DFT results

[LAK on r2SCAN geometries] S-doped AlAs (F-43m, 3.4×10²⁰ cm⁻³, 1.56% of As sites substituted), periodic charge-neutral doping, pristine r2SCAN lattice constants, SOC not included (remark: the same calculation in HSE06 missed its lab check): optical mass m_opt of the unperturbed host bands filled to the same electron concentration = 0.404 m₀, unscreened plasma energy of the undoped host in the rigid-band approximation at the same electron concentration = 1.08 eV